First-principles data

| Crystal | Symmetry | Method | Remark | Result |
|---|---|---|---|---|
| Al2GaIrSc3Ge2 | Amm2, No. 38 | r2SCAN | - | electron-phonon resistivity at 300 K 42.3 μΩ cm |
| SrMg2H6 (strontium magnesium hydride) | P4/mmm, No. 123 | r2SCAN | without LO-TO splitting | highest-frequency Γ mode without LO–TO splitting 1784 cm-1 |
| In2GaAlO6 (indium gallium aluminum oxide) | P-6m2, No. 187 | r2SCAN | - | electron effective mass 0.26 mₑ |
| ZrMoSn2S8 (zirconium molybdenum tin sulfide) | C2/m, No. 12 | PBEsol | - | bulk modulus B 34 GPa |
| Cr6AlGa2C3 (chromium aluminum gallium carbide) | C2/m, No. 12 | r2SCAN | doubtful | magnetic moment per atom 0.54 μB per atom |
| Na2PbBr4 | Cmmm | PBEsol | - | mean atomic volume 31.0 Å^3/atom |
| MgMoCu2 intermetallic | P4/mmm, No. 123 | r2SCAN | - | heat of formation 0.15 eV/atom |
| NaBeP (sodium beryllium phosphide) | P-6m2, No. 187 | PBEsol on HSE06 bands + SOC | - | directionally averaged electron mobility at 300 K 80.38 cm2/V·s; electron mobility in the ab plane at 300 K 89.63 cm2/V·s; electron mobility along the c axis at 300 K 61.88 cm2/V·s; hole mobility at 300 K averaged over x, y and z 65.55 cm2/V·s; basal-plane hole mobility at 300 K 60.98 cm2/V·s; c-axis hole mobility at 300 K 74.68 cm2/V·s |